DFT results

Within DFT (r2SCAN), hexagonal RhPtSn (P6_3/mmc, #194) is found to have a bulk modulus of 201 GPa.
Within DFT (r2SCAN), tetragonal Sr2Pt4AlGe3 (P-4m2, #115) is found to have a quadrupole coupling size (Al) of 3.65 MHz and a highest NQR line (Al) of 1.09 MHz.
Within DFT (r2SCAN), orthorhombic Ca2CuAlO5 (Ima2, #46) is found to have a formation energy of -2.55 eV per atom.
Within hybrid DFT (HSE06), rhombohedral TlIn2NpI6 (R3, #146) is found to have a calculated least direct gap of 3.04 eV.
Within r2SCAN+rVV10, monoclinic BaPdScSe3 (P2_1/m, #11) is found to have a permittivity at 633 nm (ε1) of 8.4 and a permittivity at 633 nm (ε2) of 2.0.
monoclinic CaLa2ScSe4 (P2/m, #10) was studied in r2SCAN+rVV10, where its plasma frequency equals 3.97 eV, its rms Fermi velocity equals 5.56 ×10⁵ m/s, its resistivity times mean free path equals 18.4 ×10⁻¹⁶ Ω m², its lowest plasma frequency equals 3.83 eV, its highest plasma frequency equals 4.06 eV and its resistivity times mean free path along best axis equals 17.9 ×10⁻¹⁶ Ω m².
Within r2SCAN+rVV10, monoclinic Li2YScTe4 (P2/m, #10) is found to have an electron mass (along b) of 0.45 m_e, an electron mass (at 8° from the normal to the bc plane) of 0.52 m_e and an electron mass (at 8° from c) of 0.76 m_e.
tetragonal CH3EuO7S (P4_1, #76) was studied in r2SCAN+rVV10, where its mean Bader basin volume (Eu) equals 14.7 Å³, its mean Bader basin volume (H) equals 3.0 Å³, its mean Bader basin volume (C) equals 6.3 Å³, its mean Bader basin volume (S) equals 3.3 Å³ and its mean Bader basin volume (O) equals 14.7 Å³.
Within DFT (r2SCAN), ScAlF6 (R-3) is found to have an elastic constant (C11) of 67.3 GPa, an elastic constant (C12) of -35.6 GPa, an elastic constant (C13) of 18.1 GPa, an elastic constant (C33) of 104 GPa, an elastic constant (C44) of 52.3 GPa and an elastic constant (C14) of -25.4 GPa.
monoclinic Cs3Y2ScSe6 (C2/m, #12) was studied in r2SCAN+rVV10 shifted to the HSE06 gap, where its calculated onset above band gap equals 0.80 eV, its onset of direct absorption at 10 per μm equals 3.38 eV, its direct absorption at 589 nm equals 0.00 per μm and its efficiency of an ideal solar cell 0.5 μm thick by direct absorption equals 1.9 %.
Within DFT (r2SCAN), monoclinic Pd2SnAs (P2_1/c, #14) is found to have a states at the Fermi level per eV per atom of its element (Pd 4d) of 0.25, a states at the Fermi level per eV per atom of its element (Sn 5s) of 0.095, a states at the Fermi level per eV per atom of its element (Sn 5p) of 0.34, a states at the Fermi level per eV per atom of its element (As 4s) of 0.075 and a states at the Fermi level per eV per atom of its element (As 4p) of 0.47.
Within DFT (r2SCAN), monoclinic RbK2GeF8 (P2/m, #10) is found to have a hole mass (along a) of 44 m_e.